| compound | symmetry | case | expt. | method | remark | result |
|---|---|---|---|---|---|---|
| HgBaSiTe4 | I-4 | - | - | HSE06+D3 | - | magnetization M 0.00 μ_B/atom |
| Al6Cd2Se2S9 | P1 | - | - | r2SCAN | - | cell volume per atom 23.1 Å³/atom |
| MgAg2Sn | Fm-3m | - | - | PBE | - | D_calc 7.37 g/cm³; energy relative to competing phases 59 meV atom⁻¹; cohesive energy of the solid 2.52 eV/atom; electronic DOS g(EF) 0.36 per eV per atom |
| Ga3Co16Ti8Ge4C2 | Fmmm | - | - | r2SCAN | - | cell volume per atom 11.8 Å³/atom |
| InRhLu | Pnma | - | - | r2SCAN | - | shear modulus μ 26 GPa; Young's modulus 71 GPa |
| RaTe | Pm-3m | - | - | HSEsol | - | formation energy -1.79 eV/atom |
| SnPb2F6 | Imm2 | - | - | PBE | - | magnetization M 0.00 μ_B/atom |
| Pb4AgO4Cl | P4/n | - | - | r2SCAN+rVV10 | - | formation energy -1.16 eV/atom |
| Ac2MnO4 | I4/mmm | - | - | r2SCAN+rVV10 | - | cell volume per atom 16.1 Å³/atom |
| CaSO4 | P42nm | no spin | CaSO4 (Cmcm): cohesive energy 2887.8 kJ/mol, or 4.9883 eV per atom (298 K, standard enthalpy of atomisation); CaSO4 (orthorhombic, Cmcm): density 2.96 g/cm³ (298 K) | r2SCAN | - | D_calc 2.35 g/cm³; cohesive energy of the solid 4.91 eV/atom |
| GdLu3S6 | P21/m | - | - | r2SCAN | the magnetic order is undecided | highest magnetic moment on any atom 6.99 Bohr magnetons; magnetic polarization J 0.37 T; energy of the lowest non-ferromagnetic order relative to the ferromagnetic state 0.0 meV per magnetic atom |
| K4Rb2O3 | P-3m1 | - | - | r2SCAN | - | formation energy -1.13 eV/atom |
| CoLiCsF4 | F-43m | - | - | r2SCAN | - | highest magnetic moment on any atom 2.47 Bohr magnetons; magnetic polarization J 0.23 T; energy of the lowest non-ferromagnetic order relative to the ferromagnetic state 0.0 meV per magnetic atom |
| ErPdSn2 | Cmcm | - | - | PBE | - | formation energy -0.65 eV/atom |
| PtLi2Ge | F-43m | - | - | r2SCAN | - | magnetization M 0.00 μ_B/atom |
| FeCsSbAs | I4/mmm | - | - | r2SCAN+rVV10 | - | D_calc 5.35 g/cm³; energy relative to competing phases 73 meV atom⁻¹; cohesive energy of the solid 3.22 eV/atom; electronic DOS g(EF) 0.42 per eV per atom |
| ZnLi2GeS4 | I-4 | - | ZnLi2GeS4 (α, orthorhombic): density 2.922 g/cm³ (X-ray density) | r2SCAN | - | D_calc 2.91 g/cm³; energy relative to competing phases -22 meV atom⁻¹; cohesive energy of the solid 3.58 eV/atom |
| CuAlS2 | Pmc21 | - | CuAlS2 (chalcopyrite, I-42d): density 3.47 g/cm³ | r2SCAN | - | D_calc 3.50 g/cm³; energy relative to competing phases 13 meV atom⁻¹; cohesive energy of the solid 4.31 eV/atom |
| Fe2YH5 | P4/nmm | - | - | r2SCAN | - | cell volume per atom 8.5 Å³/atom |
| TiSrF5 | P212121 | - | - | r2SCAN | the magnetic order is undecided | highest magnetic moment on any atom 0.67 Bohr magnetons; magnetic polarization J 0.12 T |
| K4Rb5I9 | P4/m | - | - | r2SCAN+rVV10 | - | magnetization M 0.00 μ_B/atom |
| ClO2F | Cc | - | - | r2SCAN+rVV10 | - | magnetization M 0.00 μ_B/atom |
| FeNaK2O2 | P42/mnm | - | - | r2SCAN | - | formation energy -1.23 eV/atom |
| beta-TeO3 | - | gap: HSE06, wavelength: 589, thickness: 500 | - | r2SCAN with independent particles and HSE06's gap | - | difference in optical absorption threshold between polarizations 0.05 eV; α(589 nm) 0.00 per μm; photovoltaic efficiency limit for an absorber thickness of 500 nm 2.1 %; independent-particle electronic dielectric constant 4.28; Abbe coefficient 18.9 |
| Ni3LiNa2O6 | P-1 | - | - | r2SCAN+U | - | D_calc 4.78 g/cm³; energy relative to competing phases 19 meV atom⁻¹ |
| AuFeCs2Cl6 | I4/mmm | - | - | the learned potential PET-OMATPES, at its own relaxed structure and not DFT's | - | mean atomic volume of the MLFF-optimized structure 29.21 Å³/atom; ML-potential energy of formation for structures optimised with the same potential -1.427 eV/atom; MLIP energy above competing phases (MLIP-relaxed structures) 71 meV atom⁻¹ |
| HgTl2O2 | C2/m | - | - | r2SCAN+rVV10 | - | formation energy -0.60 eV/atom |
| LuTiO3 | P63/mmc | - | - | r2SCAN | - | formation energy -3.46 eV/atom |
| LiKB2O4 | P21 | - | - | HSE06 | - | magnetization M 0.00 μ_B/atom |
| PtThGe | P-62m | - | - | r2SCAN | - | cell volume per atom 21.7 Å³/atom |
| AlK2IO6 | Fm-3m | - | - | PBE | - | magnetization M 0.00 μ_B/atom |
| Mn12MgLu10C18 | I-43m | - | - | r2SCAN | - | cell volume per atom 12.2 Å³/atom |